{"formula": "near-interfacial V_O in an amorphous Al₂O₃/InGaZn₄O₇ bilayer, both layers amorphous", "case": "5.2 Å into the amorphous Al2O3 from interface 1", "xc": "HSE", "remark": "one site in one model; one charge is only metastable; a nearby site is lower; a lower state of another sort isn't counted; includes a wider rearrangement of the stack; a lower structure may be missing; this method missed its lab check", "+2/0 trap level above the valence band edge of amorphous InGaZn₄O₇ [eV]": 3.90}
{"formula": "interstitial O near the a-HfO₂/a-InGaZn₄O₇ interface", "case": "3.1 Å into the amorphous InGaZn4O7 from interface 1, bonded to 1 Ga + 1 In + 2 Zn at charge 0, bonded to 1 Ga + 1 In + 2 Zn at charge -2", "xc": "HSE", "remark": "one site in one model; the glass itself may hold the carrier; includes a wider rearrangement of the stack; this method missed its lab check", "0/-2 trap level above the valence band edge of amorphous InGaZn₄O₇ [eV]": 1.92, "separation between the amorphous InGaZn₄O₇ conduction-band edge and the 0/-2 trap level, E_C − E_t [eV]": 0.55, "0/-2 trap level above the valence band edge of amorphous HfO₂ [eV]": 1.62, "separation between the amorphous HfO₂ conduction-band edge and the 0/-2 trap level, E_C − E_t [eV]": 3.93}